| Compound | Symmetry | Case | Functional | Remark | Highest stable charge state [e] | q_min (lowest stable charge state) [e] |
|---|---|---|---|---|---|---|
| α-Ga2O3 | R-3c | Al_{i} center | DD-RSH-CAM | a further charge may be stable; a lower state may be missing; this method missed its lab check | 3 | 0.00 |